Mg2Sc2InGaC4 (space group I-42m); PET-OMat-S (machine-learned potential) (remark: doubtful: the cell and its end members may not have kept one structure); energy of mixing from MgScInC2 and MgScGaC2 in the P-4m2 structure 5.366 meV/atom